Ag5Sn [Cmmm], (1 0 0) slab, 6.3 Å film / r2SCAN / theoretical band gap: 0.00 eV
Nb4Co5Sb5 [I-4], neutral Sb_Co defect (8-fold site), 28-atom cell, from the pure elements / PBEsol / formation energy: 6.46 eV
Ca2Ir5B4 [Fmmm] / PBEsol / density of states within about 0.4 eV of the Fermi level: 0.338 states/eV per atom
GdB2, (11-20) film, about 8 Å thick, with Sc for the outermost Gd / HISS / work function: 3.73 eV
Mg7Sb [Fm-3m], Mn_Mg defect (next to 12 Mg), 1 in 28 / r2SCAN / substitution energy: 0.27 eV
CaAg2Sn [Pmmn] / PBEsol (remark: without LO-TO splitting) / highest zone-center phonon: 198 cm-1
La4YIn5 [P4/mmm], (110) surface, 8.1 Å film / PBEsol (remark: doubtful: the cell's symmetry or starting geometry may have kept it from a lower structure) / density of states within about 0.2 eV of the Fermi level: 1.417 states/eV per atom
SnPbGe10S2Se10 [Cm] / HSE06 (remark: doubtful: it includes the strain energy of another functional's geometry) / energy of mixing from SnGe5SSe5 and PbGe5SSe5 in the Pm structure: 0.313 meV/atom
Zn13Al2 [R-3m], neutral V_Zn defect (6-fold site), 30-atom cell / HSE06 / density of states within about 0.4 eV of the Fermi level: 0.308 states/eV per atom
TiIr2RhAl4 [R-3m], (11-20) slab, 8.5 Å film / r2SCAN (remark: not the ground state; doubtful) / largest spin moment on one atom: 0.313 μB
CaYCuSTe2 [Cmcm], Bi_Te defect, 1 in 12 / DD-RSH-CAM (remark: doubtful) / net spin moment of the cell: 1 μB
Sr2AuN [P21/m] / r2SCAN (remark: without LO-TO splitting) / highest zone-center phonon: 406 cm-1
VPO5 [P4/nmm] / PBEsol / bulk modulus: 56 GPa
La2Au4AgGe3 [P-4m2], neutral Ge vacancy (5-fold site), 30-atom cell, from the pure elements / PET-OMat-S (machine-learned potential) / formation energy: 0.55 eV
orthorhombic EuCrO3, (0 0 1) slab, 8.0 Å film / r2SCAN (remark: not the ground state; doubtful: a label or description may not fit the structure that was computed) / work function: 4.71 eV
CoNiCuSi [F-43m] / r²SCAN+rVV10 / density of states within about 0.4 eV of the Fermi level: 0.508 states/eV per atom / spin polarisation near the Fermi level: -17.04 % / largest spin moment on one atom: 1.111 μB
WRu2Si, thin (110)-oriented layer, about 8 Å thick (on the ordered crystal's own axes), with Ni for the outermost Ru / LDA / theoretical band gap: 0.00 eV
GdCuIn [P-62m], (10-10) surface, 12.8 Å film / PBEsol / mean distance to the nearest neighbour: 2.789 Å / distance between the film's outermost nuclei: 11.37 Å / shortest distance between two atoms: 2.703 Å
SnSi7C2Ge6 [Imm2], neutral Cu interstitial, 32-atom cell / r2SCAN / density of states within about 0.4 eV of the Fermi level: 0.185 states/eV per atom
V3Cr5 [P4/mmm] / PBEsol (remark: without LO-TO splitting) / highest zone-center phonon: 351 cm-1
Y2Mn2Ga2B [C2/m] / MACE-MPA-0 (machine-learned potential) / bulk modulus: 73 GPa
Y5HfN6 [C2/m], (010) surface, 5.1 Å film / PBEsol / surface energy: 2.46 J/m2
RhCo5Ni2 [Pmmn] / HSE06 / theoretical band gap: 0.00 eV
IrCu7 [Fm-3m], neutral Cu_Ir defect, 32-atom cell / SOGGA / density of states within about 0.4 eV of the Fermi level: 0.444 states/eV per atom